Computed values

At the hybrid DFT (HSE06) level, a neutral Sc interstitial in ScFeSi (space group P4/nmm) (24-atom cell, from the pure elements) (remark: doubtful: it includes the strain energy of another functional's geometry) shows a defect formation energy of 2.9 eV.